Simulation summary

When a Si atom (bonded to 1 O at 1.65 Å and 3 C at 1.87 to 1.88 Å; 0.7 Å into the 4H-SiC from the interface at the Si face (0001) of 4H-SiC) in a stack of nitrided SiO2 on the 4H-SiC{0001} faces is calculated with HSE06 ΔSCF (remark: atoms' shifts narrowly missed their lab check; one small model of the interface; the frozen core made Si's shifts 12% too large in test molecules), the core-level Si 2p binding-energy shift (relative to the mean line inside the 4H-SiC) is 0.50 eV.

We ran transition-state theory on optB88-vdW//r2SCAN+rVV10 (no better than guessing on published processes) on the initial uptake of bis(tert-butylimido)bis(dimethylamido)molybdenum after the inhibitor butanethiol (100 Pa; a layer with a one-molecule gap in each cell wherever it stays) on adsorbate-free TiN(100) paired with non-crystalline SiO2 bearing 4.1 OH per square nanometre (precursor at 10 Pa) (remark: r2SCAN+rVV10 missed its lab check on sticking probabilities; first steps on ideal surfaces, not a film's selectivity; one patch of a glass that a learned potential made; the slab has a lower form; this approach missed its lab check on selectivity; uptake on SiO2 may be too high; uptake on TiN(100) is rough) and found that its log10 of the uptake rate on TiN(100) over that on SiO2 (150 °C) is -67.0, its log10 of the uptake rate on TiN(100) over that on SiO2 (250 °C) is -56.3 and its log10 of the uptake rate on TiN(100) over that on SiO2 (350 °C) is -49.0.

We ran HSE06 on r2SCAN+rVV10 geometries on Al_Hf–V_O complex at the 180° (110) domain wall in orthorhombic Pca2_1 Hf0.5Zr0.5O2 (with the tetragonal pattern reversed and the polar layers in register, cations ordered in planes that alternate along c, charge +1, defect at (0, 0, 0) and (0.25, -0.25, -0.25) of the non-polar parent's cell, 3-fold O site, one defect per 74 Å² of wall, wall moving with oxygen crossing the cation plane) (remark: not checked against measurements; depends on the cell's width) and found that its barrier for the same area of wall without the defect is 0.283 eV.

We ran r2SCAN-D4/SMD//B3LYP-D4 with 12 explicit outer waters on the aqueous equilibrium [MoOF5]⁻ + H2O ⇌ [MoOF5(OH)]²⁻ + H⁺ (remark: the same calculation in ωB97M-V/SMD missed its lab check; the method's mean absolute error on like measurements is 2.6 log units) and found that its pKa at 25 °C is 6.4.

When the gas-phase reaction Se(NHtBu)2 → Se(NHtBu) + NHtBu is calculated with a collision-limit estimate on r2SCAN-D4//PBE0-D3(BJ) (remark: not checked against measurements), the log10 of an upper bound on the high-pressure rate constant in s⁻¹ (200 °C) is 0.7, the log10 of an upper bound on the high-pressure rate constant in s⁻¹ (300 °C) is 4.2 and the log10 of an upper bound on the high-pressure rate constant in s⁻¹ (400 °C) is 6.7.

We ran r2SCAN+rVV10 + spin-orbit coupling on Pd-for-S substitution in a freestanding 2H-phase MoS2 monolayer (remark: such values missed their lab check) and found that its transition level above valence band (0/-1) is 1.86 eV, its transition level below conduction band (0/-1) is -0.13 eV and its transition level relative to the vacuum level (0/-1) is -4.26 eV.

We ran harmonic transition-state theory on rev-vdW-DF2 on the reaction MoH(Cp)* → MoH* + (Cp)* on Si-terminated tetragonal MoSi2(112) (remark: this method missed its lab check on barriers; no saddle, and the path may rise further) and found that its log10 of the forward rate constant in s⁻¹ (200 °C) is -5.1, its log10 of the forward rate constant in s⁻¹ (300 °C) is -1.9 and its log10 of the forward rate constant in s⁻¹ (400 °C) is 0.3.

When OH-covered am-InGaZnO4 in a rearranged geometry, with 5.2 × 10¹⁴ OH/cm² replaced by Br (1.16 nm² cell) is calculated with RPBE//r2SCAN+rVV10 (remark: a rebuilt layer, which a real surface needn't reach; one patch of a glass that a learned potential made), the shift of the vacuum level from the unmodified surface (against the potential deep in the slab) is 0.96 eV.

When the reaction Ti(NH3)CpCl2* → Ti(HCl)(NH2)CpCl* on N/Ti-terminated TiN(100) is calculated with harmonic transition-state theory on optB88-vdW//rev-vdW-DF2 (remark: the same calculation in rev-vdW-DF2 missed its lab check on barriers; only an estimate, as no saddle converged), the log10 of the forward rate constant in s⁻¹ (200 °C) is -13.5, the log10 of the forward rate constant in s⁻¹ (300 °C) is -8.7 and the log10 of the forward rate constant in s⁻¹ (400 °C) is -5.3.

When the gas-phase dissociation MgMeCl⁻ → MgMe + Cl⁻ is calculated with ωB97M-V//ωB97X-D3(BJ) (remark: not checked against measurements), the dissociation energy at 0 K is 1.77 eV.

We ran ωB97M-V/SMD//B3LYP-D4 with no outer waters on the aqueous conversion of [Ni(C2O4)2(H2O)2]²⁻ (octahedral, triplet, ligand bound by 4 carboxyl O) to [Ni(C2O4)2]²⁻ (square planar, singlet, ligand bound by 4 carboxyl O) (balanced by liquid water; ligand, in any protonation state: oxalate) (remark: not checked against measurements) and found that its standard Gibbs energy change at 25 °C is 68.5 kJ/mol.

We ran optB88-vdW//rev-vdW-DF2 on the loss of one H atom from adsorbed CH3CH2I to the Ir(111) surface, leaving CH3CHI* and H* (remark: the same calculation in rev-vdW-DF2 missed its lab check; a reactant or product has no intact minimum) and found that its activation barrier from the adsorbed reactant is 0.83 eV and its energy of the transition state relative to the gas-phase reactant is -0.30 eV.